Simulation summary

formula, case, method, remark, result
bare Cu(111), "one impact of a neutral 5 eV F atom, incident along the normal, on a line that passes 0.71 Å from Cu at the top and 1.90 Å from Cu at the top, slab at 0 K, depths below the host's highest atom, negative above it", r2SCAN molecular dynamics, "one trajectory, not a mean", distance from the projectile to its nearest atom (at 44.3 fs) 1.92 Å; distance from the projectile to its nearest atom (at 53.5 fs) 2.26 Å; distance from the projectile to its nearest atom (at 159.4 fs) 2.31 Å; distance from the projectile to its nearest atom (at 336.9 fs) 1.82 Å; distance from the projectile to its nearest atom (at 482.2 fs) 2.08 Å; distance from the projectile to its nearest atom (at 686.2 fs) 2.06 Å
clean Si0.5Ge0.5(100) p(2x2) slab with tilted dimers, "one impact of a neutral 50 eV Ar atom, incident along the normal, on a line that passes 0.80 Å from Ge at the top and 1.81 Å from Ge 1.5 Å below the top, slab at 0 K, depths below the host's highest atom, negative above it", r2SCAN molecular dynamics, "one trajectory, not a mean", distance from the projectile to its nearest atom (at 24.1 fs) 1.62 Å; distance from the projectile to its nearest atom (at 30.4 fs) 2.42 Å; distance from the projectile to its nearest atom (at 42.5 fs) 2.83 Å; distance from the projectile to its nearest atom (at 75.5 fs) 2.38 Å; distance from the projectile to its nearest atom (at 198.7 fs) 3.47 Å; distance from the projectile to its nearest atom (at 276.7 fs) 3.96 Å